Simulation summary

| Formula | Symmetry | System | Theory | Remark | Result |
|---|---|---|---|---|---|
| atomic H coadsorbed with 3.9 preadsorbed CH3C per nm² on Ir(111) | - | 1.03 nm² cell | optB88-vdW//rev-vdW-DF2 | the same calculation in rev-vdW-DF2 missed its lab check on clean surfaces | reaction energy of formation from gaseous H2 -0.43 eV; ΔE_ads relative to the clean surface (positive = weaker adsorption) 0.04 eV |
| a-In–Ga–Zn–O with cation ratio In:Ga:Zn = 1:1:4 | - | Zn atom (bonded to 4 O; 3.97 Å from the defect) at an O vacancy (charge 0; the missing O was bonded to 1 In, 1 Ga and 2 Zn; nearest metals Ga at 1.6 Å, Zn at 1.7 Å, In at 2.4 Å, Zn at 2.6 Å and Zn at 3.3 Å) | LAK on r²SCAN geometries | such values missed their lab check; a learned potential made the glass | ⁶⁷Zn quadrupolar coupling constant C_Q -15.1 MHz |
| [Cu(C2H8N2)(H2O)3]²⁺ in aqueous solution | - | square pyramidal, doublet, ligand bound by 2 amine N; ligand, in any protonation state: ethylenediamine | B3LYP-D4/C-PCM with 12 explicit outer waters | - | mean copper–amine nitrogen bond length 2.032 Å; mean Cu–O(aqua) distance 2.120 Å; number of solute–outer water hydrogen bonds with the solute as donor 8; number of H-bonds accepted by the solute from the outer waters 2 |
| Al_W substitutional defect in amorphous Ru46W28N26 | - | mean over sites | RPBE on r²SCAN geometries | not checked against measurements; a learned potential made the glass; only 1 site gave a value; sites were chosen for an easy hop of the host's atom | vacancy binding energy, E_b, with a neighbouring W vacancy (positive if attractive) 0.24 eV |
| monoclinic hafnium oxide | P21/c | Fe at an interstitial site, charge +3, 3 unpaired electrons, no free-carrier scattering, 1e20 defects/cm³, averaged over directions | PBEsol (partly with r²SCAN force constants) + T-matrix and Boltzmann transport | the same calculation in r2SCAN missed its lab check on dopants that give free carriers; the defect's scattering is probably a little low; leaves out scattering by the defect's spin or reorientation; the host's anharmonic force constants fit less well than usual | LTC at room temperature with the defect modelled as massless and altering only the interatomic force constants 10.4 W/(m·K) |
| beta-Si3N4 | P63/m | B on Si's site next to C on N's site, charge +1, spin 1/2, on the N site with 3 Si at a mean 1.73 Å, about C1 symmetry, nucleus: C with 1 N at 1.54 Å and 2 Si at 1.88 Å, part of the defect and with the most spin | HSE06 | - | smallest-magnitude principal value of the ¹³C hyperfine tensor 66.7 MHz; principal ¹³C hyperfine coupling constant of intermediate magnitude 69.8 MHz; principal ¹³C hyperfine coupling constant of largest magnitude 282 MHz; core contribution to A_iso(¹³C) -81.9 MHz |
| gaseous (tert-butylimido)tris(diethylamido)tantalum (Ta(NtBu)(NEt2)3) | - | C atom (bonded to 2 H, N and C; one of 6 alike), isolated molecule | HSE06 ΔSCF on r²SCAN+rVV10 geometries | its lab check passed, but lacked some of these elements | C 1s core-electron binding energy (CEBE) relative to vacuum after calibration to a single measured line 290.73 eV; C 1s BE shift from C with 4 bonded H neighbors in CH4 vapor -0.11 eV |
| amorphous InGaZnO4 quenched at 270 K/ps | - | O atom (of a hydroxyl; neighbours Ga at 1.89 Å (which has 4 O), Zn at 2.00 Å (4 O), In at 2.48 Å (6 O); H at 1.017 Å; 1.02 Å from the defect) at interstitial H (charge +1; as a hydroxyl; nearest metals Zn at 2.4 Å, In at 2.6 Å, Ga at 2.6 Å, In at 2.8 Å and In at 2.9 Å), 1 eV broadening, energy scale calibrated to ZnO's measured peak | r²SCAN with half a core hole | such values missed their lab check; a learned potential made the glass | oxygen K-edge photoabsorption onset (defined by σ reaching 0.25 Mb) 534.02 eV; centre of gravity of the oxygen K-edge X-ray absorption spectrum over 528–548 eV 540.51 eV; position of the 1st of 2 absorption peaks at the O K edge 537.3 eV; position of the 2nd of 2 oxygen K-edge absorption peaks 541.6 eV |